| formula | space group | case | functional | remark | result |
|---|---|---|---|---|---|
| monoclinic hafnium dioxide | No. 14 | mercury incorporated on the hafnium sublattice (Hg_Hf), spin-polarized, total moment 0 μB at charge state 0 and 1 μB at charge state -1 | HISS | a lower electronic state was found; one vibration describes it poorly; such values missed their lab check | electron–phonon coupling strength (Huang–Rhys factor) in charge state 0, from the geometry of charge state -1 29; energy of the effective phonon mode at charge 0, 1D configuration coordinate for the 0/-1 transition 84 meV; electron–phonon coupling strength (Huang–Rhys factor) in charge state -1, from the geometry of charge state 0 170; energy of the effective phonon mode at charge -1, 1D configuration coordinate for the 0/-1 transition 26 meV |
| aqueous complex formation ([Co(H2O)6]^2+ + C2F3O2^- = [Co(C2F3O2)(H2O)5]^+ + H2O) | - | ligand, in any protonation state: trifluoroacetate | r2SCAN-D4/SMD//B3LYP-D4 with no outer waters | the same calculation in ωB97M-V/SMD missed its lab check; the method's mean absolute error on like measurements is 8.8 log units | log stability constant (log₁₀ K) at 25 °C 3.0 |
| H-passivated Si(001)-(2×1) | - | reaction H* + H* → H2(g) (recombinative desorption; both atoms leave one Ge atom) with both atoms from the first of two neighbouring top atoms that aren't dimerised (GeH-H and GeH-H), 2.36 nm² supercell | rev-vdW-DF2//r2SCAN+rVV10 | not checked against measurements; includes a rearrangement after desorption | desorption energy of the gaseous product -0.22 eV |
| F on O's site in amorphous In-Ga-Zn oxide (In:Ga:Zn = 5:1:6) | - | - | HSE06 (relaxed in HSE06) | a learned potential made the glass; not checked against measurements; some sites trap no further electrons; some of its traps are shallow in r2SCAN, and may ionise in a larger cell | SD of the (+1/-1) CTL over sites 0.29 eV |
| bond scission of adsorbed CFO that gives CF* and O* on iridium (211) | - | - | harmonic transition-state theory on optB88-vdW//rev-vdW-DF2 | the same calculation in rev-vdW-DF2 missed its lab check on barriers | lg(k_fwd/s⁻¹) at 200 °C -4.8; lg(k_fwd/s⁻¹) at 300 °C -1.8; lg(k_fwd/s⁻¹) at 400 °C 0.3; log10 of the reverse rate constant in s⁻¹ at 300 °C, per site at unit coverages -2.0 |
| the aqueous oxidation of the Si-Si bond of Si(SiH3)2(OH)-SiH3 (a cluster model of silicon) by H2O2 with HF | - | 3 further explicit waters, etchant at 1 mol/L, its parts already together, one-step oxidation | ωB97M-V/SMD//B3LYP-D4 | this method missed its lab check | gas-phase electronic contribution to ΔG‡ at 25 °C 24.4 kJ mol⁻¹; solvation part of ΔG_act (continuum model, T = 25 °C) 20.7 kJ mol⁻¹; zero-point correction to the Gibbs free energy barrier at 25 °C 1.8 kJ mol⁻¹; thermal correction to ΔH‡ at 25 °C (ZPE not included) -1.4 kJ mol⁻¹; entropy term (-TΔS) of the free energy barrier at 25 °C 57.9 kJ mol⁻¹ |
| second transition structure along the aqueous pathway for H3O⁺-assisted Zr–O scission by HF in ZrO2 modeled as a Zr(OH)3-OZr(OH)3 cluster | - | 3 further explicit waters, etchant at 1 mol/L, its parts already together, a path on which the metal first binds the new group; at this point: Zr-O breaks | B3LYP-D4/C-PCM | - | r(Zr–O_leaving) 3.185 Å; abs(ν_imag) 117 cm⁻¹ |
| melt-quenched amorphous InGaZnO4 (quench rate 270 K/ps) | - | In atom (bonded to 6 O; 3.75 Å from the defect) at an O vacancy (charge 0; the missing O was bonded to 2 In and 1 Ga; nearest metals In at 1.7 Å, In at 1.8 Å, Ga at 2.4 Å, Ga at 3.5 Å and In at 3.7 Å) | HSE06 on r2SCAN geometries | such values missed their lab check, which had only other elements; a learned potential made the glass; includes a lasting rearrangement of the glass | ¹¹⁵In quadrupolar coupling constant C_Q 213 MHz |
| (100) face of bare copper | - | ordered monolayer of the thiol C12H10S (R-SH → RS* + ½ H2, R = biphenyl-4-yl) | r2SCAN+rVV10 on rev-vdW-DF2 geometries | not checked against measurements; without the metal adatoms that real thiolates bind; a small difference, which magnifies errors | differential reaction energy per molecule from 3.94 to 4.51 molecules/nm² (negative = favorable) -2.6 eV; differential reaction energy per molecule from 4.51 to 5.26 molecules/nm² (negative = favorable) -1.4 eV |
| hydroxylated ZrO2(-111) in the monoclinic phase, with 4.5 bridging OH/nm² | - | reaction O-H* + Ru(tmm)(CO)3 → O-Ru(CO)3(tmm·H)* (Ru(tmm)(CO)3 = tricarbonyl(trimethylenemethane)ruthenium) at a full inhibitor layer of butanal (bound by butanal + H* → C4H9O*; 3.0 per nm²), less one molecule per cell,, supercell area 1.33 nm², p_gas = 10 Pa | transition-state theory on HSE06-D3(BJ)//r2SCAN+rVV10 | not checked against measurements; from a constrained structure, not a true saddle; the true top may be higher; with estimated vibrations | activation energy for reaction out of the adsorbed state from the Arrhenius equation at 250 °C 1.20 eV; log10[k(250 °C)/s⁻¹] for the adsorbed precursor state reacting 2.4; lg(k_rev/s⁻¹), T = 250 °C 6.1; log₁₀ of the forward reaction rate per surface site (s⁻¹) at 250 °C, back reaction ignored -2.2 |
| β-trisilicon tetranitride | - | vacancy–silicon defect pair (V_N–Si_N), charge -2, on the N site with 3 Si at 1.73 to 1.74 Å, atom: Si with 4 Si at 2.18 to 2.61 Å and 1 N at 2.81 Å, part of the defect | r2SCAN ΔSCF | such values missed their lab check; the frozen core may make Si's shifts 10 to 20% too large | Si 2p core-level binding energy shift from the defect-free crystal -5.62 eV; Si 2p initial-state CLS vs. defect-free bulk -4.73 eV; final-state term of the Si 2p CLS (referenced to the defect-free bulk) -0.89 eV |
| tetragonal (P42/nmc) phase of ZrO2 doped with Sc on 6.25% of cation sites, with 1.56% of the O sites vacant for charge compensation | - | polar-phase (001) in-plane lattice, ε_∥ = -1%, this phase in its lowest-energy epitaxial orientation, single quasirandom Zr30Sc2O63 supercell | DFT (LDA) | not checked against measurements | shortest lattice parameter of the pseudocubic cell 4.965 Å; middle pseudocubic lattice parameter 5.036 Å; longest pseudocubic lattice parameter 5.149 Å |